Calculations on hexagonal In3Y2LuO9 [P6_3cm, No. 185] with HSE06 hybrid DFT yield a formation energy from the elements of -2.66 eV atom⁻¹. With r2SCAN+rVV10, we obtain for the (10-11) surface of Cu3VTe4 [P3m1] a surface energy of 0.40 J/m^2.